DFT results

crystal; space group; functional; remark; maximum zone-center phonon frequency (no LO-TO splitting) [cm^-1]
CrPb3SeTe3; R3m; SevenNet-l3i5 (machine-learned potential); without LO-TO splitting; 156
MgCdHgS3; Imm2; r2SCAN meta-GGA; without LO-TO splitting; 346